Calculated properties

Compound, Symmetry, System, Method, Remark, Result
the gas-phase abstraction MoCp2Cl2 + SiH3 → MoCp2Cl + SiH3Cl, -, -, PBE0-D3(BJ) on a saddle from the learned potential OrbMol-v2, not checked against measurements; DFT didn't confirm this saddle, electronic energy of the doublet transition state relative to the separated reactants 10.5 kJ/mol
a-InGaZnO (In:Ga:Zn = 2:3:1), -, "Ga atom (bonded to 5 O; 3.88 Å from the defect) at an O vacancy holding one H (charge +1; as H on metal; the missing O was bonded to 1 In, 1 Ga and 2 Zn; nearest metals Zn at 1.9 Å, Zn at 2.0 Å, Ga at 2.1 Å, In at 2.4 Å and In at 3.3 Å)", r²SCAN, "such values missed their lab check; a learned potential made the glass; the sign means little, as η is near 1", ⁷¹Ga QCC (C_Q) -10.8 MHz; quadrupolar asymmetry parameter ηQ 0.96
reaction Ru(PhEt)(chd)* → Ru(PhEt)* + chd* on Ru(10-15) precovered with 1.2 PhEt per nm², -, "1.69 nm² cell, PhEt: ethylbenzene, chd: 1,3-cyclohexadiene", optB88-vdW//rev-vdW-DF2, "the same calculation in rev-vdW-DF2 missed its lab check on clean surfaces' barriers; an adsorbate's ring lies on the surface, and has nearly left its metal; close to its periodic image, so may depend on the cell's size", "intrinsic activation energy of the surface step, from the adsorbed reactant 0.50 eV"
a-InGaZnO (In:Ga:Zn = 2:1:3), -, "O atom (bonded to 1 In and 3 Zn; 3.58 Å from the defect) at an O vacancy with one H 3.7 Å away (charge +1; as H on metal; the missing O was bonded to 3 In and 2 Zn; the metals nearest to the vacant site are Zn at 2.2 Å, In at 2.2 Å, In at 2.3 Å, In at 2.5 Å and Zn at 2.5 Å)", r²SCAN, such values missed their lab check; a learned potential made the glass, ¹⁷O quadrupole coupling C_Q (eQV_zz/h) 3.07 MHz; quadrupolar asymmetry parameter ηQ 0.48
α-quartz germanium oxide, "P3_121, No. 152", "substitutional magnesium on the germanium site (MgGe), charge -1, spin 1/2, about C2 symmetry, nucleus: Ge with 4 O at 1.73 to 1.74 Å, 4.43 Å from the atom with the most spin, mean of 2 alike", PBEsol on HSE06 geometries, -, CQ(⁷³Ge) 8.38 MHz; N↑ − N↓ in the atom's Voronoi cell 0.000 electrons
ferroelectric Pca2_1 Hf0.5Zr0.5O2(001) film sandwiched between Re(0001) electrodes under short-circuit conditions, -, "d = 8 cation planes, ordered cation sublattice, hcp Re strained to be commensurate with the film, one domain, abrupt junctions, P referred to the cubic fluorite parent phase", self-consistent HSE06 on r²SCAN+rVV10 geometries, the same calculation in HSE06 missed its lab check; the electrode is strained by up to 5.5%; a hybrid is unreliable in the metal, Φn (P pointing away from the interface) 1.98 eV; electron barrier Φe at the interface with positive bound polarization charge 3.00 eV; hole injection barrier at the electrode from which the polarization points away 3.81 eV; p-type Schottky barrier with polarisation pointing towards the interface 2.80 eV
reaction HfF4(g) + 1/2 Si2Cl6(g) + 7/2 H2(g) → HfSi(s) + 3 HCl(g) + 4 HF(g), -, -, optB88-vdW//rev-vdW-DF2, "this method missed its lab check, putting depositions too far uphill", "reaction energy (electronic) 7.52 eV; ΔG_rxn (200 °C, each gas at 1 bar) 6.41 eV; ΔG_rxn (300 °C, each gas at 1 bar) 6.12 eV; ΔG_rxn (400 °C, each gas at 1 bar) 5.84 eV"
zinc(II) oxide, -, "substitutional rhenium on the zinc site (ReZn), charge +2, spin 3/2, about Cs symmetry, nucleus: O with 1 Re at 1.98 Å and 3 Zn at 1.99 to 2.09 Å, 1.98 Å from the atom with the most spin, mean of 2 alike", HSE06, -, local p-channel spin population (PAW-sphere projection) 0.074 electrons
bare Au(111) substrate, -, "ordered monolayer of the phosphonic acid C12H24F3O3P (R-PO(OH)2 → RPO3H* + ½ H2, R = 12,12,12-trifluorododecyl), Γ = 3.43 molecules nm⁻², 1/cell", r²SCAN+rVV10 on rev-vdW-DF2 geometries, not checked against measurements; without the herringbone reconstruction, energy of reaction per attached molecule starting from the unfunctionalised substrate and the gas (negative if downhill) -1.54 eV; WF of the uncoated surface 5.26 eV
single O atom inserted into amorphous W4N, -, "ZPE-uncorrected, 1.91, 1.99 and 2.04 Å from nearby tungsten atoms, at the highest TS of one cell's lowest-barrier percolating path", RPBE on rescaled r²SCAN geometries, "not checked against measurements; a most stable site has a host atom moved to another place, and a lower one may have been missed; for H in metallic glasses such barriers are mostly above the measured ones; a learned potential made the glass", energy barrier to diffusion E_diff 2.29 eV
c-boron monoarsenide, -, "complex of a boron monovacancy and substitutional carbon on the arsenic site (VB–CAs), charge 0, C3v symmetry, local vibrational mode: the 3rd highest of 5, mostly of atoms other than the defect's C, 2-fold degenerate, in a phonon gap", r²SCAN, another spin is lower in r2SCAN, normalized kinetic energy distribution (KED) weight of the B atom contributing 4th most to the mode out of 5 nearby 0.04; normalized kinetic energy distribution (KED) weight of the B atom contributing 5th most to the mode out of 5 nearby 0.03
tetragonal niobium monoarsenide, "I4_1md, No. 109", "suspended (112)-oriented film, 0.68 nm in thickness,, 6 atomic layers thick, inequivalent surfaces, Nb-terminated top covered by an ordered hydrogen overlayer at 3.2 atoms nm⁻²", PBEsol on rescaled r²SCAN geometries, functionals differ widely on its moments, maximum magnetic moment per atomic site 0.22 μ_B; minimum atomic magnetic moment m_min (negative when opposite to the largest moment) 0.00 μ_B; net magnetic moment per 13-atom cell (sum of atomic moments) 0.60 μ_B